Computed values

[MACE-MPA-0 (machine-learned potential)] SrNi2SiGe in I4mm: bulk modulus B = 62 GPa
[DFT-PBEsol] Ba2In2O5 in Ima2, -1% uniaxial strain along [010]: electron band mass = 0.25 m0
[r2SCAN+D3(BJ)-ATM] C5H6N2O4 in P-1, at 3 GPa: calculated Eg^dir = 3.524 eV
[OFR2] Ba2Ag2Pd2Sb3 in I-4m2: average DOS within approximately ±0.2 eV of the Fermi level = 0.208 states/eV per atom
[DFT-r2SCAN] AlMo5 in Cmmm, (010) plane strained biaxially by -0.75%: average DOS within approximately ±0.2 eV of the Fermi level = 0.765 states/eV per atom, strain energy per atom = 1.771 meV per atom, mean in-plane stress σ∥ (positive = tensile) = -2.416 GPa
[PET-OMat-S (machine-learned potential)] FeNbO3 in R-3: cell volume per atom = 11.7 Å³/atom
[DFT-r2SCAN] PuNi3 in Pm-3m (remark: doubtful): magnetic moment = 1.11 Bohr magnetons per atom
[PBEsol+DMFT] Ni3Sn-type Ti3In: largest paramagnetic-state d-shell local moment at long times = 0.240 Bohr magnetons, max. d-shell μ_inst = 1.693 Bohr magnetons, ratio of the quasiparticle effective mass to the band mass = 1.310
[r2SCAN-L] Co2SbO6 in P-31m: average DOS within approximately ±0.2 eV of the Fermi level = 0.522 states/eV per atom, spin polarization near the Fermi level = -85.16 %, maximum local spin moment = 0.290 Bohr magnetons
[evGW@r2SCAN] In2GaBNP3 in P1, (010) plane strained biaxially by +2%: calculated Eg = 0.67 eV
[DFT-r2SCAN] IrB in Cmcm, +3% biaxial strain in the (010) plane: longest B–X distance (X = first-shell neighbor) = 2.397 angstrom, εzz (z normal to the (010) plane) = -2.326 %
[DFT-PBEsol] LaDyCu2Si2 in P-3m1: magnetic moment = 0.81 Bohr magnetons per atom
[DFT-PBEsol] Pd3Co2In2 in C2/m, (100) plane strained biaxially by -3%: cell length a = 8.786 angstrom, cell parameter along the b axis = 3.954 angstrom, c-axis length = 5.927 angstrom, volumetric mass density = 10.85 g/cm³, nearest-neighbor distance averaged over all atoms = 2.518 angstrom, distance from palladium to the closest atom in its first coordination shell = 2.569 angstrom
[SevenNet-0 (machine-learned potential)] Cs2AlGaC4O12 in P-1: cell volume per atom = 14.1 Å³/atom
[DFT-r2SCAN] Ti2Ir2In in P4/mbm: average DOS within approximately ±0.2 eV of the Fermi level = 0.649 states/eV per atom
[PET-OMat-S (machine-learned potential)] Hf6RuRh in I4/mmm: bulk modulus B = 131 GPa
[WC] Nb6FePd in Pm-3: average DOS within approximately ±0.2 eV of the Fermi level = 0.829 states/eV per atom
[WC] Ti5Ru3 in Im-3m: calculated Eg = 0.00 eV
[rev-vdW-DF2] WZrTe4 in Cmm2: calculated Eg = 0.00 eV
[DFT-PBEsol] CoRu2PdGe4 in Pm: calculated Eg = 0.00 eV
[optB88-vdW] NbW2Al in I41/amd (remark: doubtful: it includes the strain energy of another functional's geometry): ΔEf = 0.11 eV per atom
[PBEsol+DMFT] TaWIr3Co3 in Amm2, external pressure of 20 GPa: largest paramagnetic-state d-shell local moment at long times = 0.245 Bohr magnetons, max. d-shell μ_inst = 1.460 Bohr magnetons, ratio of the quasiparticle effective mass to the band mass = 1.385
[DFT (LDA)] CaMg2AsSb in P3m1 (remark: doubtful: it includes the strain energy of another functional's geometry): ΔEf = -0.85 eV per atom
[DFT-HSE06] Fe2Pd3 in Cmcm, uudd state: magnetic moment = 0.00 Bohr magnetons per atom